Tl₂Pd₃K in P6/mmm, no. 191
functional: DFT-r2SCAN
density: 9.58 g/cm³
energy above competing phases: 10 meV/atom
cohesive energy: 3.13 eV/atom
states at Fermi level: 0.48 per eV per atom

LiAuTe in F-43m
functional: DFT-r2SCAN
density: 8.22 g/cm³
energy above competing phases: 15 meV/atom
cohesive energy: 3.03 eV/atom
states at Fermi level: 0.01 per eV per atom

palladinite (PdO)
functional: DFT-r2SCAN
density: 8.12 g/cm³
energy above competing phases: -128 meV/atom
cohesive energy: 4.04 eV/atom
states at Fermi level: 0.19 per eV per atom
measured: density = 8.3 g/cm³ (tetragonal, 298 K), cohesive energy = 741 kJ/mol (heats of formation)

FeMnLaSi₂ in I-4m2, no. 119
functional: DFT-r2SCAN
density: 5.74 g/cm³
energy above competing phases: 24 meV/atom
cohesive energy: 4.78 eV/atom
states at Fermi level: 0.20 per eV per atom

PtLi₂O₂ in Immm, no. 71
functional: DFT-r2SCAN
density: 7.66 g/cm³
cohesive energy: 4.37 eV/atom

Ga₂AuTi in P4/mmm, no. 123
functional: DFT-r2SCAN
density: 10.04 g/cm³
energy above competing phases: -3 meV/atom
cohesive energy: 3.86 eV/atom
states at Fermi level: 0.46 per eV per atom

SnCu₂Y₂ in Cmmm, no. 65
functional: MS2
density: 6.67 g/cm³
states at Fermi level: 0.74 per eV per atom

CoNa₃O₃ in P-1, no. 2
functional: DFT-r2SCAN
density: 3.08 g/cm³
energy above competing phases: -9 meV/atom
cohesive energy: 3.85 eV/atom

CsAuTe in Pmma
functional: rev-vdW-DF2
density: 6.43 g/cm³
energy above competing phases: -59 meV/atom

ZrY₃N₄ in R-3m, no. 166
functional: DFT-r2SCAN
density: 6.20 g/cm³
energy above competing phases: 10 meV/atom
cohesive energy: 6.62 eV/atom
states at Fermi level: 0.16 per eV per atom

Cu₂PbSiS₄ in P3₂21, no. 154
functional: DFT-r2SCAN
density: 5.09 g/cm³
energy above competing phases: 17 meV/atom
cohesive energy: 3.97 eV/atom
measured: Cu2PbSiS4 (α, trigonal): density = 5.0664 g/cm³ (calculated from X-ray cell)

CuAl5S8 in P-42m
functional: DFT-r2SCAN
density: 2.64 g/cm³
energy above competing phases: 23 meV/atom
cohesive energy: 4.40 eV/atom
measured: Cu0.5Al2.5S4 (alloy, spinel, Fd-3m): density = 3.06 g/cm³ (X-ray density)